Simulation summary

We ran HISS+SOC on tetragonal Ti₂PtSiGe (I4/m) (remark: doubtful: it includes the strain energy of another functional's geometry) and found that its energy relative to the Pmc21 order is 9.944 meV/atom.

When monoclinic ordered Mg₀.₅Zn₀.₅Se (Cm) is calculated with GGA-PBEsol, the energy relative to the Pmc21 order is 6.346 meV/atom.

When monoclinic ordered InAs₀.₅Sb₀.₅ (Cm) is calculated with r2SCAN meta-GGA, the energy relative to the Pmc21 order is 12.73 meV/atom.